Calculated properties

## monoclinic HfO2 (P21/c), interstitial Ir, net spin 1 μB at charge +2 and 0 μB at charge +1
HISS results
remark: the host also self-traps holes; such values missed their lab check
emission bandwidth at 0 K for hole capture by a center of charge +1: 0.49 eV

## 4H-SiC, Ca on the Si site, Si_k site, net magnetic moment 1 μB when the charge is -1 and 0 μB when it is -2
r2SCAN results
remark: such values missed their lab check
PL band width W(0 K) for electron capture by the -1 state: 0.38 eV
emission bandwidth at 0 K for hole capture by a center of charge -2: 0.28 eV

## beta-Si₃N₄, Au on the Si site, spin-polarized, total moment 0 μB at charge state -1 and 1 μB at charge state -2, not the lowest-energy structure but a metastable one at charge state -2
HISS results
remark: the spin is unsure; a lower electronic state was found; such values missed their lab check
PL band width W(0 K) for electron capture by the -1 state: 0.41 eV
emission bandwidth at 0 K for hole capture by a center of charge -2: 0.41 eV